{"formula": "monoclinic ZnNi2Co3Si9", "sg": "C2", "case": "middle pair", "xc": "r²SCAN+rVV10", "remark": "doubtful: it includes the strain energy of another functional's geometry", "defect pairing energy (negative when pairing is favourable) [eV]": 0.161}
{"formula": "alpha-FeSi2(001)", "case": "15.3 Å film", "xc": "DFT-LDA", "computed electronic band gap [eV]": 0.0, "measured": "bulk FeSi2 (β, Cmce): band gap = 0.85 eV (direct, approximate)"}
{"formula": "monoclinic GaMgAs", "sg": "C2", "xc": "HSE06 hybrid DFT", "cell length a [Å]": 7.855, "cell parameter along the b axis [Å]": 4.560, "unit-cell parameter c [Å]": 7.977, "density ρ [g/cm^3]": 4.141, "average nearest-neighbor distance ⟨d_NN⟩ [Å]": 2.565, "β (conventional cell) [deg]": 108.5}
{"formula": "orthorhombic Al2GaAs2Sb(010)", "sg": "Imm2", "case": "6.2 Å film", "xc": "EV93", "CBM depth below vacuum [eV]": 4.4}
{"formula": "monoclinic CaH4SeO6", "sg": "C2/c", "case": "sulfur substituting for oxygen (next to 2 H and 1 Se), 1 in 12", "xc": "RS-DDH", "computed width of the largest electronic gap close to E_F [eV]": 6.133, "computed energy gap between occupied and unoccupied states [eV]": 6.133}
{"formula": "TaWMo2C4", "sg": "P3m1", "case": "B substituting for C (next to 3 Ta and 3 W), 1 in 16", "xc": "DFT (PBEsol)", "DOS within ~0.4 eV of E_F [states/eV per atom]": 0.386}
{"formula": "Y3Ir7B2", "sg": "C2/m", "case": "neutral Ir vacancy (6-fold site), 36-atom cell", "xc": "MVS", "DOS within ~0.4 eV of E_F [states/eV per atom]": 0.656}
{"formula": "orthorhombic AlAu4Pd(010)", "sg": "Amm2", "case": "6.0 Å film", "xc": "DFT-LDA", "remark": "doubtful: it includes the strain energy of another functional's geometry", "surface energy [J/m²]": 1.8}
{"formula": "monoclinic BiScO3(010)", "sg": "P21/c", "case": "11.1 Å film", "xc": "HSE06 hybrid DFT", "surface energy [J/m²]": 0.9}
{"formula": "orthorhombic Co4Nb3Ge4", "sg": "Immm", "xc": "r2SCAN meta-GGA", "DOS within ~0.4 eV of E_F [states/eV per atom]": 0.624}
{"formula": "α-quartz SiO2", "sg": "P3221", "xc": "r2SCAN meta-GGA", "cell length a [Å]": 4.925, "unit-cell parameter c [Å]": 5.423, "density ρ [g/cm^3]": 2.627, "average nearest-neighbor distance ⟨d_NN⟩ [Å]": 1.612, "shortest interatomic contact [Å]": 1.612, "measured": "a = 4.9, c = 5.397 Å (α-quartz, single crystal), density = 2.65 g/cm³ (β-quartz (low-temperature, trigonal), 298 K)"}
{"formula": "trigonal Cu9NiLi2", "sg": "P-3m1", "xc": "DFT (PBEsol)", "formation enthalpy [eV/atom]": 0.0}
{"formula": "orthorhombic Co2Fe4Mn", "sg": "Fmm2", "xc": "DFT (PBEsol)", "cell length a [Å]": 2.771, "cell parameter along the b axis [Å]": 3.957, "unit-cell parameter c [Å]": 27.66}
{"formula": "MgCN2", "sg": "P63/mmc", "case": "(11-20) surface, 8.1 Å film", "xc": "SCAN+rVV10", "computed electronic band gap [eV]": 3.6}
{"formula": "orthorhombic ZrGe2Si3N8", "sg": "Imm2", "xc": "HSE06 hybrid DFT", "computed width of the largest electronic gap close to E_F [eV]": 3.178, "computed energy gap between occupied and unoccupied states [eV]": 3.178}
{"formula": "trigonal Zn7MgS8", "sg": "P3m1", "case": "neutral zinc vacancy (site 1 of 3), 32-atom cell, from the pure elements", "xc": "PET-MAD-S 1.6+D3(BJ) (machine-learned potential)", "formation energy [eV]": 5.0}
{"formula": "hexagonal Ti5Mg(11-20)", "sg": "P-6m2", "case": "7.3 Å film", "xc": "r²SCAN+rVV10", "DOS within ~0.2 eV of E_F [states/eV per atom]": 1.092}
{"formula": "tetragonal Ba4AsP", "sg": "P4/mmm", "xc": "r²SCAN+D3(BJ)", "cell volume per atom [Å³ per atom]": 38}
{"formula": "rhombohedral Ni4Ti3", "sg": "R-3", "case": "rhodium substituting for nickel (14-fold site), 1 in 16", "xc": "DFT (PBEsol)", "ΔE_sub [eV]": -0.9}
{"formula": "hexagonal Cu2Ni7", "sg": "P-62m", "xc": "DFT (PBEsol)", "wavenumber of the lowest-lying optical phonon at the Brillouin zone centre (negative if imaginary) [cm^-1]": 33.75}
{"formula": "ZnBi2O6", "sg": "P-31m", "case": "(11-20) surface, 8.2 Å film", "xc": "DFT-LDA", "ionisation energy [eV]": 7.9}
{"formula": "orthorhombic Bi2SnBa2(100)", "sg": "Cmc21", "case": "9.4 Å film", "xc": "HISS", "ionisation energy [eV]": 3.2}
{"formula": "Pd12Au3Bi", "sg": "P4/mmm", "case": "Ag substituting for Pd (site 3 of 5), 1 in 24", "xc": "r²SCAN+SOC", "remark": "doubtful: it includes the strain energy of another functional's geometry", "ΔE_sub [eV]": -0.1}
{"formula": "orthorhombic In2Pd(010)", "sg": "Fddd", "case": "12.3 Å film", "xc": "DFT (PBEsol)", "work function Φ [eV]": 4.1}
{"formula": "monoclinic AsSeCl", "sg": "C2/m", "xc": "DFT-LDA", "remark": "doubtful", "electron effective mass [m₀]": 0.53}
{"formula": "monoclinic PtV3N(100)", "sg": "C2/m", "case": "13.2 Å film", "xc": "DFT (PBEsol)", "DOS within ~0.2 eV of E_F [states/eV per atom]": 0.888}
{"formula": "monoclinic InZnCsP2", "sg": "C2/m", "xc": "PET-OMat-S (machine-learned potential)", "cell volume per atom [Å³ per atom]": 29}
{"formula": "tetragonal ZnCdMg2O4", "sg": "I-42m", "xc": "MACE-MPA-0 (machine-learned potential)", "modulus of rigidity (Hill average) [GPa]": 35.35, "Hill Young's modulus E_H [GPa]": 95.02, "stiffness matrix element C11 [GPa]": 128.9, "stiffness matrix element C12 [GPa]": 90.27, "stiffness matrix element C13 [GPa]": 89.52, "stiffness matrix element C33 [GPa]": 118.8}
{"formula": "tetragonal NiPd9Ta2", "sg": "P4/mmm", "xc": "PBEsol+DMFT", "maximum dynamically screened moment of a d shell in the paramagnetic state [μB]": 0.890, "largest instantaneous d-shell moment m_inst [μB]": 1.035}
{"formula": "Pd2Ni6N", "sg": "Fm-3m", "case": "(111) surface, 8.4 Å film", "xc": "PBEsol+DMFT", "computed electronic band gap [eV]": 0.0}
{"formula": "Ba3Bi4O12", "sg": "Im-3", "case": "neutral O interstitial, 38-atom cell", "xc": "SG4", "DOS within ~0.4 eV of E_F [states/eV per atom]": 0.096}
{"formula": "monoclinic RuSr2NaO6", "sg": "P21/c", "case": "neutral oxygen vacancy (site 2 of 3), 40-atom cell", "xc": "PBEsol+DMFT", "maximum dynamically screened moment of a d shell in the paramagnetic state [μB]": 1.605, "largest instantaneous d-shell moment m_inst [μB]": 2.165}